K3PO4 (Pnma): calculated and measured properties

Formation energy. Calculations give -2.393 eV/atom with r2SCAN. Experiment gives -1950 kJ/mol, or -2.526 eV/atom (formation enthalpy, 298 K), -1950.2 kJ/mol, or -2.5266 eV/atom (formation enthalpy, 298.15 K), -2024 kJ/mol, or -2.622 eV/atom (formation enthalpy, 298 K) and -1988.2 kJ/mol, or -2.5758 eV/atom (formation enthalpy, 298.15 K).

Density. Calculations give 2.63 g/cm³ with r2SCAN. In the lab it is 2.56 g/cm³ (orthorhombic, given as specific gravity), 2.61 g/cm³, 2.564 g/cm³ (orthorhombic, 290 K) and 2.6 g/cm³ (298 K).

Static dielectric constant. Calculations give 6.29 with r2SCAN. Experiment gives 7.75 (298 K, at 2 MHz) and 7.8 (at 2 MHz).